rev-vdW-DF2 run on decomposition of surface-bound N2H4 to surface-bound NH2NH and H on Rh(111) with 3.0 coadsorbed PF3 per nm², surface cell area 1.01 nm² finished: N-H distance in the transition state (breaking bond) = 1.59 Å, magnitude of the transition state's imaginary frequency (rigid slab) = 811 cm-1, net Bader charge on the adsorbate in the transition state = 0.06 e, zero-point correction to the forward barrier = -0.24 eV
rev-vdW-DF2 run on the reaction NH3* + Br* → NH2* + HBr* on Si-terminated Mo5Si3(110) finished: N-H distance in the transition state (breaking bond) = 1.48 Å, H-Br distance in the transition state (forming bond) = 1.61 Å, magnitude of the transition state's imaginary frequency (rigid slab) = 637 cm-1, net Bader charge on the adsorbate in the transition state = -0.49 e, zero-point correction to the forward barrier = -0.18 eV
rev-vdW-DF2 run on NH2* + O* → NH* + OH* step on the (110) surface of RuAl with mixed Al/Ru termination finished: N-H distance in the transition state (breaking bond) = 1.42 Å, H-O distance in the transition state (forming bond) = 1.21 Å, magnitude of the transition state's imaginary frequency (rigid slab) = 1416 cm-1, net Bader charge on the adsorbate in the transition state = -1.62 e, zero-point correction to the forward barrier = -0.16 eV
rev-vdW-DF2 run on decomposition of surface-bound NH3 to surface-bound NH2 and H on Ir(211) with 1.8 coadsorbed CH2CHCH2 per nm², surface cell area 1.09 nm² finished: N-H distance in the transition state (breaking bond) = 1.57 Å, magnitude of the transition state's imaginary frequency (rigid slab) = 948 cm-1, net Bader charge on the adsorbate in the transition state = -0.11 e, zero-point correction to the forward barrier = -0.22 eV